Simulation summary

## Sn<sub>5</sub>Ge<sub>6</sub>C (Cm, monoclinic), neutral antisite Sn on the Ge sublattice (site 5 of 6), 36-site supercell
r2SCAN results
average displacement of first-nearest-neighbor atoms away from the defect site: 0.124 Å
greatest distance moved by any host atom: 0.134 Å